Simulation summary

crystal	symmetry	case	method	remark	surface energy [J/m2]
MgPtPdGe(110) surface	F4̄3m, no. 216	film thickness 6.6 Å	r2SCAN meta-GGA	-	0.88
PtSbAs	P21/c	(001) surface, 6.3 Å film	TM	doubtful: it includes the strain energy of another functional's geometry	0.93